DFT results

| compound | symmetry | case | functional | outward displacement of the outermost S atoms relative to the slab centre [angstrom] |
|---|---|---|---|---|
| BiCuSF2 | Cmcm | (130) facet, S-terminated, with Bi beneath | r²SCAN | 0.05 |